amorphous In-Ga-Zn oxide (In:Ga:Zn = 3:2:1), O atom (bonded to 2 In and 2 Ga; 3.00 Å from the defect) at an O vacancy (charge +2; the missing O was bonded to 1 In and 2 Ga; nearest metals In at 2.2 Å, Ga at 2.4 Å, Ga at 3.2 Å, In at 3.7 Å and Ga at 3.8 Å) / DFT (r2SCAN) (remark: not checked against measurements; a learned potential made the glass; without the cell's charged background, about 0.2 eV higher per unit of positive charge; with the core hole its sign may differ) / O 1s binding energy shift in the initial-state approximation, relative to the O mean in the pristine film 0.11 eV / initial-state O 1s core-level binding energy shift relative to the same atom in the defect-free structure 0.26 eV
amorphous ternary oxide containing gallium and zinc in a mole ratio of 5 to 1, O atom (bonded to 3 Ga; 3.17 Å from the defect) (the lower in shift of 2 such) at an O vacancy (charge +2; the missing O was bonded to 3 Ga; nearest metals Ga at 1.9 Å, Ga at 2.8 Å, Ga at 2.9 Å, Ga at 3.1 Å and Ga at 3.6 Å) / DFT (r2SCAN) (remark: not checked against measurements; a learned potential made the glass; includes a lasting rearrangement of the glass; without the cell's charged background, about 0.2 eV higher per unit of positive charge; with the core hole its sign may differ) / O 1s binding energy shift in the initial-state approximation, relative to the O mean in the pristine film 0.14 eV / initial-state O 1s core-level binding energy shift relative to the same atom in the defect-free structure 0.17 eV
amorphous ternary oxide containing indium and gallium in a mole ratio of 1 to 2, O atom (bonded to 1 In and 2 Ga; 3.22 Å from the defect) at an O vacancy (charge 0; the missing O was bonded to 1 In and 2 Ga; nearest metals Ga at 1.7 Å, In at 1.8 Å, Ga at 2.4 Å, Ga at 3.4 Å and Ga at 3.4 Å) / DFT (r2SCAN) (remark: not checked against measurements; a learned potential made the glass; it may ionize in a larger cell; with the core hole its sign may differ) / O 1s binding energy shift in the initial-state approximation, relative to the O mean in the pristine film -0.56 eV / initial-state O 1s core-level binding energy shift relative to the same atom in the defect-free structure -0.20 eV
amorphous Ga-Zn oxide (Ga:Zn = 1:5), O atom (bonded to 1 Ga and 2 Zn; 2.96 Å from the defect) at interstitial H (charge -1; as H on metal; nearest metals Zn at 1.7 Å, Zn at 2.0 Å, Zn at 2.4 Å, Zn at 2.5 Å and Zn at 2.9 Å) / DFT (r2SCAN) (remark: not checked against measurements; a learned potential made the glass; usually not the lowest form at this charge; without the cell's charged background, about 0.2 eV higher per unit of positive charge; with the core hole its sign may differ) / O 1s binding energy shift in the initial-state approximation, relative to the O mean in the pristine film -0.21 eV / initial-state O 1s core-level binding energy shift relative to the same atom in the defect-free structure -0.11 eV
amorphous Ga-Zn oxide (Ga:Zn = 1:2), O atom (bonded to 1 Ga and 2 Zn; 3.13 Å from the defect) at interstitial H (charge -1; as a hydroxyl; nearest metals Ga at 2.4 Å, Zn at 2.4 Å, Zn at 2.5 Å, Zn at 2.6 Å and Zn at 2.7 Å) / DFT (r2SCAN) (remark: not checked against measurements; a learned potential made the glass; metals trap two of the electrons, and in HSE06 such forms are almost never as stable as charge +1; without the cell's charged background, about 0.2 eV higher per unit of positive charge; with the core hole its sign may differ) / O 1s binding energy shift in the initial-state approximation, relative to the O mean in the pristine film -0.05 eV / initial-state O 1s core-level binding energy shift relative to the same atom in the defect-free structure 0.11 eV
amorphous ternary oxide containing indium and gallium in a mole ratio of 3 to 1, O atom (bonded to 4 In; 2.27 Å from the defect) at an O vacancy (charge +2; the missing O was bonded to 3 In and 1 Ga; nearest metals In at 1.9 Å, In at 2.2 Å, Ga at 2.4 Å, In at 2.6 Å and In at 3.3 Å) / DFT (r2SCAN) (remark: not checked against measurements; a learned potential made the glass; without the cell's charged background, about 0.2 eV higher per unit of positive charge; with the core hole its sign may differ) / O 1s binding energy shift in the initial-state approximation, relative to the O mean in the pristine film 0.31 eV / initial-state O 1s core-level binding energy shift relative to the same atom in the defect-free structure 0.61 eV
amorphous mixed oxide of indium, gallium and zinc in the atomic proportions 4:1:1, O atom (bonded to 4 In; 3.60 Å from the defect) at an O vacancy holding one H (charge -1; as H on metal; the missing O was bonded to 4 In; nearest metals In at 1.9 Å, In at 1.9 Å, In at 2.2 Å, In at 2.7 Å and In at 3.9 Å) / DFT (r2SCAN) (remark: not checked against measurements; a learned potential made the glass; it may ionize in a larger cell; metals trap two of the electrons, and in HSE06 such forms are almost never as stable as charge +1; without the cell's charged background, about 0.2 eV higher per unit of positive charge; with the core hole its sign may differ) / O 1s binding energy shift in the initial-state approximation, relative to the O mean in the pristine film -0.39 eV / initial-state O 1s core-level binding energy shift relative to the same atom in the defect-free structure -0.26 eV
a-In$_2$O$_3$, O atom (bonded to 3 In; 2.78 Å from the defect) at interstitial H (charge -1; as a hydroxyl; nearest metals In at 2.6 Å, In at 2.7 Å, In at 2.7 Å, In at 2.9 Å and In at 2.9 Å) / DFT (r2SCAN) (remark: not checked against measurements; a learned potential made the glass; metals trap two of the electrons, and in HSE06 such forms are almost never as stable as charge +1; includes a lasting rearrangement of the glass; without the cell's charged background, about 0.2 eV higher per unit of positive charge; with the core hole its sign may differ) / O 1s binding energy shift in the initial-state approximation, relative to the O mean in the pristine film -0.46 eV / initial-state O 1s core-level binding energy shift relative to the same atom in the defect-free structure -0.11 eV
amorphous In-Ga-Zn oxide (In:Ga:Zn = 2:3:1), O atom (bonded to 1 In and 2 Ga; 2.42 Å from the defect) at an O vacancy (charge 0; the missing O was bonded to 2 In and 1 Ga; nearest metals Ga at 1.5 Å, In at 1.7 Å, In at 2.5 Å, Ga at 2.8 Å and Zn at 3.1 Å) / DFT (r2SCAN) (remark: not checked against measurements; a learned potential made the glass; with the core hole its sign may differ) / O 1s binding energy shift in the initial-state approximation, relative to the O mean in the pristine film -0.06 eV / initial-state O 1s core-level binding energy shift relative to the same atom in the defect-free structure 0.23 eV
amorphous mixed oxide of indium, gallium and zinc in the atomic proportions 3:1:2, O atom (bonded to 3 In and 1 Zn; 3.41 Å from the defect) at two interstitial H from a split H2 (charge 0; as one H on metal and a hydroxyl; the metals nearest to either H are Zn at 1.6 Å, Zn at 1.9 Å, Ga at 2.3 Å, Zn at 2.5 Å and In at 2.7 Å) / DFT (r2SCAN) (remark: not checked against measurements; a learned potential made the glass; includes a lasting rearrangement of the glass; with the core hole its sign may differ) / O 1s binding energy shift in the initial-state approximation, relative to the O mean in the pristine film -0.23 eV / initial-state O 1s core-level binding energy shift relative to the same atom in the defect-free structure 0.14 eV
amorphous ternary oxide containing indium and zinc in a mole ratio of 2 to 1, O atom (bonded to 4 In; 2.94 Å from the defect) at an O vacancy holding two H (charge 0; as two H on metals; the missing O was bonded to 1 In and 2 Zn; nearest metals Zn at 2.0 Å, In at 2.1 Å, Zn at 2.3 Å, In at 3.4 Å and In at 3.4 Å) / DFT (r2SCAN) (remark: not checked against measurements; a learned potential made the glass; with the core hole its sign may differ) / O 1s binding energy shift in the initial-state approximation, relative to the O mean in the pristine film 0.21 eV / initial-state O 1s core-level binding energy shift relative to the same atom in the defect-free structure -0.02 eV
amorphous mixed oxide of indium, gallium and zinc in the atomic proportions 10:1:1, O atom (bonded to 2 In and 2 Zn; 2.64 Å from the defect) at an O vacancy (charge +2; the missing O was bonded to 2 In and 1 Zn; nearest metals Zn at 1.9 Å, In at 2.2 Å, In at 2.3 Å, In at 3.2 Å and In at 3.5 Å) / DFT (r2SCAN) (remark: not checked against measurements; a learned potential made the glass; without the cell's charged background, about 0.2 eV higher per unit of positive charge; with the core hole its sign may differ) / O 1s binding energy shift in the initial-state approximation, relative to the O mean in the pristine film 0.52 eV / initial-state O 1s core-level binding energy shift relative to the same atom in the defect-free structure 0.76 eV
amorphous In-Ga-Zn oxide (In:Ga:Zn = 2:1:3), O atom (bonded to 4 Zn; 3.78 Å from the defect) at an O vacancy holding two H (charge +2; as one H on metal and a hydroxyl; the missing O was bonded to 2 In and 2 Zn; nearest metals In at 2.1 Å, In at 2.2 Å, Zn at 2.6 Å, Zn at 3.1 Å and Zn at 3.2 Å) / DFT (r2SCAN) (remark: not checked against measurements; a learned potential made the glass; without the cell's charged background, about 0.2 eV higher per unit of positive charge; with the core hole its sign may differ) / O 1s binding energy shift in the initial-state approximation, relative to the O mean in the pristine film 0.32 eV / initial-state O 1s core-level binding energy shift relative to the same atom in the defect-free structure 0.02 eV
amorphous ternary oxide containing gallium and zinc in a mole ratio of 2 to 1, O atom (neighbours Ga at 1.81 Å (which has 4 O), Ga at 1.86 Å (4 O), Zn at 1.91 Å (4 O)), undefected host, quenched structure no. 7 / DFT (r2SCAN) (remark: not checked against measurements; a learned potential made the glass) / O 1s binding energy shift in the initial-state approximation, relative to the O mean in the pristine film 0.58 eV
amorphous ternary oxide containing indium and zinc in a mole ratio of 1 to 1, O atom (bonded to 1 In and 2 Zn; 3.30 Å from the defect) at an O vacancy (charge +2; the missing O was bonded to 1 In and 3 Zn; nearest metals In at 1.9 Å, Zn at 2.2 Å, Zn at 2.6 Å, Zn at 3.0 Å and Zn at 3.3 Å) / DFT (r2SCAN) (remark: not checked against measurements; a learned potential made the glass; includes a lasting rearrangement of the glass; without the cell's charged background, about 0.2 eV higher per unit of positive charge; with the core hole its sign may differ) / O 1s binding energy shift in the initial-state approximation, relative to the O mean in the pristine film 0.06 eV / initial-state O 1s core-level binding energy shift relative to the same atom in the defect-free structure 0.42 eV
amorphous In-Ga oxide (In:Ga = 1:5), O atom (bonded to 2 In and 1 Ga; 3.49 Å from the defect) at interstitial H (charge -1; as a hydroxyl; nearest metals Ga at 2.4 Å, In at 2.6 Å, Ga at 2.7 Å, Ga at 2.9 Å and Ga at 2.9 Å) / DFT (r2SCAN) (remark: not checked against measurements; a learned potential made the glass; metals trap two of the electrons, and in HSE06 such forms are almost never as stable as charge +1; without the cell's charged background, about 0.2 eV higher per unit of positive charge; with the core hole its sign may differ) / O 1s binding energy shift in the initial-state approximation, relative to the O mean in the pristine film 0.17 eV / initial-state O 1s core-level binding energy shift relative to the same atom in the defect-free structure 0.10 eV
amorphous ternary oxide containing indium and gallium in a mole ratio of 1 to 1, O atom (bonded to 1 In and 2 Ga; to 2 In and 2 Ga without the defect; 3.87 Å from the defect) at an O vacancy holding two H (charge +2; as one H on metal and a hydroxyl; the missing O was bonded to 3 In and 1 Ga; nearest metals In at 2.0 Å, In at 2.2 Å, Ga at 2.4 Å, In at 2.8 Å and In at 3.8 Å) / DFT (r2SCAN) (remark: not checked against measurements; a learned potential made the glass; without the cell's charged background, about 0.2 eV higher per unit of positive charge; with the core hole its sign may differ) / O 1s binding energy shift in the initial-state approximation, relative to the O mean in the pristine film 0.15 eV / initial-state O 1s core-level binding energy shift relative to the same atom in the defect-free structure 0.25 eV
amorphous mixed oxide of indium, gallium and zinc in the atomic proportions 1:2:1, O atom (bonded to 3 In and 1 Ga; 3.92 Å from the defect) at an O vacancy holding one H (charge -1; as H on metal; the missing O was bonded to 1 In, 1 Ga and 1 Zn; nearest metals In at 1.6 Å, Zn at 1.9 Å, Ga at 2.1 Å, Ga at 3.1 Å and Ga at 3.3 Å) / DFT (r2SCAN) (remark: not checked against measurements; a learned potential made the glass; it may ionize in a larger cell; metals trap two of the electrons, and in HSE06 such forms are almost never as stable as charge +1; includes a lasting rearrangement of the glass; without the cell's charged background, about 0.2 eV higher per unit of positive charge; with the core hole its sign may differ) / O 1s binding energy shift in the initial-state approximation, relative to the O mean in the pristine film -0.01 eV / initial-state O 1s core-level binding energy shift relative to the same atom in the defect-free structure -0.01 eV
amorphous mixed oxide of indium, gallium and zinc in the atomic proportions 5:1:6, O atom (bonded to 1 Ga and 3 Zn; to 1 Ga and 2 Zn without the defect; 3.16 Å from the defect) at interstitial H (charge -1; as H on metal; nearest metals Zn at 1.6 Å, In at 2.6 Å, Zn at 2.7 Å, Ga at 3.1 Å and Zn at 3.1 Å) / DFT (r2SCAN) (remark: not checked against measurements; a learned potential made the glass; usually not the lowest form at this charge; includes a lasting rearrangement of the glass; without the cell's charged background, about 0.2 eV higher per unit of positive charge; with the core hole its sign may differ) / O 1s binding energy shift in the initial-state approximation, relative to the O mean in the pristine film 0.25 eV / initial-state O 1s core-level binding energy shift relative to the same atom in the defect-free structure 0.43 eV
a-Ga$_2$O$_3$, O atom (bonded to 3 Ga; to 4 Ga without the defect; 3.92 Å from the defect) at interstitial H (charge -1; as H on metal; nearest metals Ga at 1.6 Å, Ga at 1.9 Å, Ga at 2.9 Å, Ga at 3.0 Å and Ga at 3.4 Å) / DFT (r2SCAN) (remark: not checked against measurements; a learned potential made the glass; usually not the lowest form at this charge; includes a lasting rearrangement of the glass; without the cell's charged background, about 0.2 eV higher per unit of positive charge; with the core hole its sign may differ) / O 1s binding energy shift in the initial-state approximation, relative to the O mean in the pristine film 0.17 eV / initial-state O 1s core-level binding energy shift relative to the same atom in the defect-free structure -0.32 eV
amorphous In-Zn oxide (In:Zn = 1:3), O atom (neighbours Zn at 1.99 Å (which has 3 O), Zn at 2.06 Å (4 O), In at 2.12 Å (5 O), In at 2.19 Å (6 O); 2.0 Å from the defect) at an O vacancy (charge 0; the missing O was bonded to 3 In and 1 Zn; nearest metals In at 1.8 Å, In at 2.0 Å, Zn at 2.5 Å, In at 2.7 Å and In at 3.5 Å) / DFT (r2SCAN) (remark: not checked against measurements; a learned potential made the glass; it may ionize in a larger cell; with the core hole its sign may differ) / O 1s binding energy shift in the initial-state approximation, relative to the O mean in the pristine film 0.28 eV / initial-state O 1s core-level binding energy shift relative to the same atom in the defect-free structure 0.53 eV
amorphous ternary oxide containing indium and gallium in a mole ratio of 2 to 1, O atom (bonded to 2 In and 1 Ga; 3.91 Å from the defect) at an O vacancy holding two H (charge +2; as one H on metal and a hydroxyl; the missing O was bonded to 1 In and 2 Ga; nearest metals Ga at 2.0 Å, Ga at 2.1 Å, In at 2.4 Å, In at 3.0 Å and Ga at 3.7 Å) / DFT (r2SCAN) (remark: not checked against measurements; a learned potential made the glass; without the cell's charged background, about 0.2 eV higher per unit of positive charge; with the core hole its sign may differ) / O 1s binding energy shift in the initial-state approximation, relative to the O mean in the pristine film -0.31 eV / initial-state O 1s core-level binding energy shift relative to the same atom in the defect-free structure -0.10 eV
amorphous ternary oxide containing gallium and zinc in a mole ratio of 1 to 1, O atom (bonded to 2 Ga and 2 Zn; to 2 Ga and 1 Zn without the defect; 2.68 Å from the defect) at an O vacancy holding two H (charge +2; as one H on metal and a hydroxyl; the missing O was bonded to 2 Ga and 1 Zn; nearest metals Zn at 1.7 Å, Ga at 1.8 Å, Ga at 3.0 Å, Ga at 3.1 Å and Ga at 3.6 Å) / DFT (r2SCAN) (remark: not checked against measurements; a learned potential made the glass; includes a lasting rearrangement of the glass; without the cell's charged background, about 0.2 eV higher per unit of positive charge; with the core hole its sign may differ) / O 1s binding energy shift in the initial-state approximation, relative to the O mean in the pristine film 0.89 eV / initial-state O 1s core-level binding energy shift relative to the same atom in the defect-free structure 1.15 eV
amorphous mixed oxide of indium, gallium and zinc in the atomic proportions 1:3:6, O atom (bonded to 2 In and 1 Ga; 3.08 Å from the defect) at an O vacancy holding one H (charge -1; as H on metal; the missing O was bonded to 1 In, 1 Ga and 2 Zn; nearest metals Zn at 1.5 Å, Ga at 1.7 Å, Zn at 2.0 Å, In at 2.6 Å and Ga at 3.5 Å) / DFT (r2SCAN) (remark: not checked against measurements; a learned potential made the glass; metals trap two of the electrons, and in HSE06 such forms are almost never as stable as charge +1; without the cell's charged background, about 0.2 eV higher per unit of positive charge; with the core hole its sign may differ) / O 1s binding energy shift in the initial-state approximation, relative to the O mean in the pristine film -0.28 eV / initial-state O 1s core-level binding energy shift relative to the same atom in the defect-free structure -0.03 eV
amorphous mixed oxide of indium, gallium and zinc in the atomic proportions 1:4:1, O atom (bonded to 1 In and 2 Ga; 2.69 Å from the defect) at an O vacancy holding two H (charge +2; as one H on metal and a hydroxyl; the missing O was bonded to 1 In, 1 Ga and 1 Zn; nearest metals Ga at 2.1 Å, Zn at 2.2 Å, In at 2.7 Å, Ga at 2.8 Å and Zn at 3.1 Å) / DFT (r2SCAN) (remark: not checked against measurements; a learned potential made the glass; without the cell's charged background, about 0.2 eV higher per unit of positive charge; with the core hole its sign may differ) / O 1s binding energy shift in the initial-state approximation, relative to the O mean in the pristine film 0.59 eV / initial-state O 1s core-level binding energy shift relative to the same atom in the defect-free structure 0.44 eV
melt-quenched amorphous InGaZnO$_4$ (quench rate 270 K/ps), O atom (bonded to 1 In and 3 Zn; 2.68 Å from the defect) at an O vacancy with one H 2.7 Å away (charge -1; as H on metal; the missing O was bonded to 1 In, 1 Ga and 1 Zn; the metals nearest to the vacant site are In at 1.3 Å, Ga at 1.6 Å, Zn at 2.7 Å, In at 3.1 Å and Ga at 3.4 Å) / DFT (r2SCAN) (remark: not checked against measurements; a learned potential made the glass; metals trap two of the electrons, and in HSE06 such forms are almost never as stable as charge +1; without the cell's charged background, about 0.2 eV higher per unit of positive charge; with the core hole its sign may differ) / O 1s binding energy shift in the initial-state approximation, relative to the O mean in the pristine film 0.19 eV / initial-state O 1s core-level binding energy shift relative to the same atom in the defect-free structure -0.06 eV
amorphous ternary oxide containing indium and zinc in a mole ratio of 5 to 1, O atom (bonded to 3 In and 1 Zn; 3.65 Å from the defect) at interstitial H (charge -1; as H on metal; nearest metals In at 1.8 Å, In at 1.9 Å, In at 2.1 Å, Zn at 3.1 Å and In at 3.4 Å) / DFT (r2SCAN) (remark: not checked against measurements; a learned potential made the glass; the structure isn't a minimum in HSE06; usually not the lowest form at this charge; without the cell's charged background, about 0.2 eV higher per unit of positive charge; with the core hole its sign may differ) / O 1s binding energy shift in the initial-state approximation, relative to the O mean in the pristine film 0.17 eV / initial-state O 1s core-level binding energy shift relative to the same atom in the defect-free structure 0.02 eV
amorphous ternary oxide containing indium and zinc in a mole ratio of 1 to 2, O atom (neighbours Zn at 1.89 Å (which has 4 O), Zn at 1.90 Å (4 O), In at 2.19 Å (5 O); 3.12 Å from the defect) at an O vacancy (charge 0; the missing O was bonded to 2 In and 2 Zn; nearest metals Zn at 1.5 Å, Zn at 1.6 Å, In at 2.3 Å, In at 2.6 Å and Zn at 2.9 Å) / DFT (r2SCAN) (remark: not checked against measurements; a learned potential made the glass; with the core hole its sign may differ) / O 1s binding energy shift in the initial-state approximation, relative to the O mean in the pristine film 0.07 eV / initial-state O 1s core-level binding energy shift relative to the same atom in the defect-free structure -0.34 eV